Simulation summary

DFT-HSE06 predicts that a stack of amorphous Al2O3 on ZnO(11-20) (interface 1) (remark: one small model of the interface; this method missed its lab check) has a ΔE_V = E_V(ZnO) − E_V(a-Al2O3) of -0.28 eV and a conduction band offset (CBO) of amorphous Al2O3 relative to ZnO, positive if the amorphous Al2O3 CBM is higher of 3.19 eV.

r²SCAN+rVV10 gives isolated Au atom on a suspended pristine InSe monolayer (at its energetically most favourable site) a distance from the sheet's mid-plane of 0.00 Å, a q_Bader(Au) of -1.04 e, an Au magnetic moment (Hirshfeld) of 0.08 Bohr magnetons, a net spin moment of 1 Bohr magnetons and a r_min(Au–In) of 2.71 Å.

HSE06 on r²SCAN geometries gives the metal atom (of those within 4 Å) whose 1s level changes most at interstitial H (charge +1) in a-InGaZnO4 obtained at a quenching rate of 3 K ps⁻¹ (remark: such values missed their lab check; a learned potential made the glass; most sites include a lasting rearrangement of the glass) a magnitude of the ⁶⁷Zn quadrupole coupling constant C_Q, averaged over 6 sites where the metal is Zn of 26.4 MHz, a lowest absolute value of C_Q(⁶⁷Zn) across 6 Zn-occupied sites of 17.3 MHz, a ⁶⁷Zn NMR quadrupolar coupling magnitude abs(C_Q), highest of 6 Zn sites of 44.2 MHz and a SD (1σ) of abs(C_Q) for ⁶⁷Zn over 6 Zn sites of 9.6 MHz.

rev-vdW-DF2//r²SCAN+rVV10 gives the reaction ScI3* → Sc vacancy + ScI3(g) at a top Sc atom (originally bonded to 5 F) on ScF3(100) (5-fold-coordinated site) (simulation cell with a 1.62 nm² cross-section parallel to the surface) (remark: not checked against measurements; a state may be metastable; the vacancy's form may be peculiar to r2SCAN+rVV10) an energy change on desorption of the etch product of 4.12 eV.

r²SCAN-D4//ωB97X-D3(BJ) gives the reaction Co(CO)2(NO)(NH3)(g) + e⁻ → Co(CO)(NO)(NH3)(g) + CO⁺(g) + 2e⁻ (remark: not checked against measurements) a thermodynamic threshold (T = 0 K) of 15.51 eV.

DFT-PBEsol predicts that diffusion of the Al vacancy in bulk CsCl-type IrAl (remark: not checked against measurements) has a migration energy of 2.45 eV.

r²SCAN+rVV10 gives the polar Pca2₁ phase of Hf0.5Zr0.5O2 with 3.12 cat.% Mg and compensating vacancies on 1.56% of O sites ((001) growth plane, -3% biaxial strain, disorder represented by a single quasi-random Zr16Hf15MgO63 supercell) a density of 8.338 g cm⁻³ and an ω_eff of the polar phonons of 327 cm^-1.

r²SCAN+rVV10 predicts that the band of the symmetric Ru-C stretch of CH3 bonded to three Ru (mixed with the skeletal bend at Ru bonded to C and 9 Ru; one mode per cell) at the reacting site before the step Me* + H* → CH4 (earlier: CH4 dissociates at a bond to H) on clean Ru(0001) (cell covering 1.0 square nanometres) has a mean length of the bonds involved in the stretch of 2.284 Å, a longitudinal Cartesian force constant between the bonded atoms of 2.2 eV/Å² and a band composition (share of the assigned motion) of 43 %.

rev-vdW-DF2 on r²SCAN+rVV10 geometries predicts that the reaction B-C + H2O → B-OH + H-C of one molecule with one B-C bond in amorphous SiBCN with 8% H (modelled as Si28B24N54C8H10) (at one 1.61 Å bond picked as typical, with the attacked B bonded to 2 N and 1 C, and the leaving C to 1 B and 3 Si at angles of 102°, 110° and 132° to the bond) (remark: barely checked against measurements; the glass is a bond-switching model; other bonds change too; this glass's gap and easiest reactions may be those of defects; probably about 0.2 eV too low, to judge by coupled cluster on molecules; a higher saddle may lie on the way) has an energy of the transition state with respect to the separated reactants (free molecule and glass) of 0.92 eV and a ΔE‡ relative to the molecule's lowest minimum beside the bond of 1.55 eV.

DFT-r2SCAN predicts that a Zr self-interstitial in zirconium silicide ZrSi [Cmcm] (remark: this method missed its lab check on diffusion in compounds; its lowest form is Zr on Si's site plus Si interstitial; a lower path may exist) has a migration energy along the c axis of 1.29 eV, an activation enthalpy for diffusion parallel to c, ΔH_f + ΔH_m, at stoichiometry and 300 °C of 9.47 eV and an activation energy for c-axis migration, measured from the lowest-lying metastable configuration on the path of 0.37 eV.

rev-vdW-DF2 with HSE06 band edges predicts that the As interstitial in zinc selenide ZnSe (using elemental reference phases for the atomic chemical potentials) (remark: a lower state may be missing; not checked against measurements) has a formation energy with the Fermi level at midgap of 3.25 eV and an equilibrium charge state for a mid-gap Fermi level of 1 e.

CCSD(T)//PBE0-D3(BJ) predicts that the gas-phase reaction InMe3 + NH3 → InMe2(NH2) + CH4 (remark: not checked against measurements; the barrier from the reactants' complex may be much higher) has a single-step enthalpy of the transition state relative to separated reactants at 298 K of 71.4 kJ mol⁻¹.